DFT results

[HSE06] V_O plus 2 N replacing 2 neighboring O, near the a-Al2O3/a-InGaZn4O7 heterointerface, z = 0.1 Å into amorphous Al2O3, with z = 0 at interface 1 (remark: one site in one model; shallow levels aren't counted; involves a charge at which two N have bonded as N2 or its anion; the defect moves or rebonds away from this site; includes a wider rearrangement of the stack): thermodynamically stable charge state with E_F at the valence band maximum of amorphous InGaZn4O7 = 6 e
[HSE06] O-deficient site (V_O) with added N close to the a-HfO2/a-InGaZn4O7 interface, z = 1.0 Å into amorphous HfO2, with z = 0 at interface 1 (remark: one site in one model; shallow levels aren't counted; includes a wider rearrangement of the stack; a more oxidized form may be more stable): thermodynamically stable charge state with E_F at the valence band maximum of amorphous InGaZn4O7 = 5 e